Simulation summary

C2/m NbTe2(20-1) on Pnma MoO3(100) by r2SCAN+rVV10 (remark: this method failed a lab check: work of separation) => work of interfacial separation 0.26 J/m^2
tetragonal ZrS(001)/cubic GaSb(110) stack by r2SCAN+rVV10 (remark: this method failed a lab check: work of separation) => work of interfacial separation 0.64 J/m^2
W(110)/Zr-terminated SrZrO3(010) interface by r2SCAN+rVV10 (remark: this method failed a lab check: a work of adhesion's change between two substrates) => work of separation (WoS) 1.84 J/m^2, work of adhesion (lesser of the work of separation and twice the metal surface energy) 1.84 J/m^2, wetting angle 122 deg
Fm-3m MgSe(100) on R-3m NaRhO2(10-14) by r2SCAN+rVV10 => work of interfacial separation 0.93 J/m^2, shortest interfacial contact distance 2.03 Å, interfacial dipole shift 0.36 eV
a-Al2O3/crystalline CdMo interface by r2SCAN (remark: a learned potential made the glass; this method failed its lab check) => EWF 3.696 eV
AlGaAs2(110)/TiAl2 interface by r2SCAN => interfacial energy 0.91 J/m^2
a-ZrO2/crystalline Mo3Y interface by r2SCAN (remark: a learned potential made the glass) => work function of the separated electrode 3.208 eV, ideal work of separation with unrelaxed surfaces 4.192 J/m^2
In in place of Si at the interface of NiSi(212) on Si(001), 1.69×10¹⁴ per cm² by HSE06 (remark: the contact is strongly strained; an idealized interface; the same calculation in r2SCAN failed its lab check) => ΔE_seg (bulk Si → interface) -1.46 eV, segregation energy from bulk NiSi -0.81 eV, partitioning energy (bulk NiSi minus bulk Si) -0.64 eV